crystal  case  method  remark  result
magnesium and tungsten co-doped Hf₀.₅Zr₀.₅O₂, monoclinic P21/c polymorph, 3.12% and 3.12% of cation sites respectively  stress-free, one quasi-random Hf15Zr15MgWO64 cell  PBEsol  not checked against measurements  shortest pseudocubic lattice parameter 5.105 Å; intermediate axis length of the pseudocubic unit cell 5.182 Å; longest pseudocubic lattice parameter 5.275 Å
SiH3(NiPr2) adsorbed on fluorinated monoclinic HfO2(001), with 7.6 bridging F per nm²  coverage 0.95 per nm², intact  r²SCAN+rVV10  not checked against measurements; one of several forms of this termination; the surface is metastable, as it has a lower form  adsorbate binding energy E_b (more negative = stronger binding) -0.98 eV